| compound | case | functional | remark | proportion of the CBM wavefunction residing on Zr [%] | energy of the minority-spin conduction band edge relative to the majority-spin edge [eV] |
|---|---|---|---|---|---|
| bulk GaAs (F-43m) in which 1.56% of the gallium sites are occupied by zirconium (impurity density 3.4×10²⁰ cm⁻³) | periodically repeated neutral dopants, lattice constants fixed at the undoped r2SCAN values, no SOC | r2SCAN meta-GGA | not checked against measurements; dopant states pin the Fermi level, so the carrier count is an estimate | 0.1 | 0.003 |